N at the W(001)/TiN(001) coincidence interface, most energetically favourable site, 1 impurity atom per 0.80 nm², cell matching 8:9, misorientation 45°, strain on TiN -0.2%/-0.2%; r2SCAN (remark: an idealized interface, with no sites tried inside the TiN); shortest N–W interatomic distance involving the solute: 1.94 Å; shortest N–Ti interatomic distance involving the solute: 2.21 Å; Bader charge of solute N: -1.57 e; Voronoi atomic volume of segregated N: 11.0 Å^3